Computed values

[r2SCAN] ordered TlAlPSb0.25As0.75 (space group P3m1): density = 5.636 g/cm³, mean distance to the nearest neighbour = 2.515 Å, lattice constant a = 8.280 Å, lattice constant c = 6.927 Å, mean distance from As to its 4 nearest neighbours = 2.588 Å, mean distance from Sb to its 4 nearest neighbours = 2.716 Å
[PBEsol] ordered AlP0.75As0.25 (space group Amm2): density = 2.719 g/cm³, mean distance to the nearest neighbour = 2.379 Å, lattice constant a = 3.906 Å, lattice constant b = 7.811 Å, lattice constant c = 11.04 Å, mean distance from Al to its 4 nearest neighbours = 2.392 Å
[LDA] AlGa5As2Sb4 (space group C222): density = 5.405 g/cm³, mean distance to the nearest neighbour = 2.544 Å, lattice constant a = 5.919 Å, lattice constant b = 17.76 Å, lattice constant c = 5.919 Å, mean distance from Ga to its 4 nearest neighbours = 2.555 Å
[r2SCAN] SnPbSi4C5Ge (space group Cm): density = 5.710 g/cm³, mean distance to the nearest neighbour = 1.995 Å, lattice constant a = 17.93 Å, lattice constant b = 3.235 Å, lattice constant c = 6.033 Å, β of the conventional cell = 108.3 °
[PBEsol] ScNi6C2S2 (space group Pm): density = 5.752 g/cm³, mean distance to the nearest neighbour = 1.972 Å, lattice constant a = 6.176 Å, lattice constant b = 3.523 Å, lattice constant c = 6.780 Å, β of the conventional cell = 108.3 °
[PBEsol] Pd3PtGe2Si2 (space group Pm): density = 9.728 g/cm³, mean distance to the nearest neighbour = 2.461 Å, lattice constant a = 5.671 Å, lattice constant b = 3.535 Å, lattice constant c = 6.096 Å, β of the conventional cell = 90.05 °
[PBEsol] ordered GeSe0.5S1.5 (space group C2): density = 3.651 g/cm³, mean distance to the nearest neighbour = 2.254 Å, lattice constant a = 10.66 Å, lattice constant b = 5.589 Å, lattice constant c = 5.700 Å, β of the conventional cell = 120.9 °
[PBEsol] ordered Na0.25Li0.75VO3 (space group C2): density = 2.808 g/cm³, mean distance to the nearest neighbour = 1.762 Å, lattice constant a = 10.09 Å, lattice constant b = 9.811 Å, lattice constant c = 5.682 Å, β of the conventional cell = 112.5 °
[r2SCAN] SnPbSi4C3Ge3 (space group Cm): density = 5.519 g/cm³, mean distance to the nearest neighbour = 2.085 Å, lattice constant a = 19.68 Å, lattice constant b = 3.423 Å, lattice constant c = 6.191 Å, β of the conventional cell = 93.08 °
[r2SCAN] Mg3Cd2BeZn2S8 (space group Cmm2): density = 3.386 g/cm³, mean distance to the nearest neighbour = 2.338 Å, lattice constant a = 7.832 Å, lattice constant b = 7.842 Å, lattice constant c = 11.08 Å, mean distance from Zn to its 4 nearest neighbours = 2.356 Å
[PBE] ordered Hf0.25Zr0.25Ti0.5O2 (space group P1): density = 6.269 g/cm³, mean distance to the nearest neighbour = 1.993 Å, lattice constant a = 5.018 Å, lattice constant b = 5.076 Å, lattice constant c = 5.202 Å, mean distance from Hf to its 7 nearest neighbours = 2.136 Å
[PBE+D3(BJ)] TaNbWSe5S (space group Cm): density = 8.053 g/cm³, mean distance to the nearest neighbour = 2.520 Å, lattice constant a = 15.85 Å, lattice constant b = 3.355 Å, lattice constant c = 7.325 Å, β of the conventional cell = 110.5 °